{"formula": "monoclinic ordered Hf0.2Zr0.6Ti0.2N", "sg": "No. 8", "xc": "PBEsol", "ΔEf [eV/atom]": -1.94}
{"formula": "MgI2O6", "sg": "P21", "case": "+2.25% shear strain between [010] and [001]", "xc": "LDA", "remark": "doubtful", "harmonic average of the effective mass of holes over crystal directions [m0]": 2.160}